Computed values

r2SCAN's bands with HSE06's correction to the gap (with spin-orbit coupling) gives chalcopyrite copper gallium telluride (temperature: 300, doping: 20) a calculated E_g with SOC (negative values indicate band overlap) of 1.20 eV.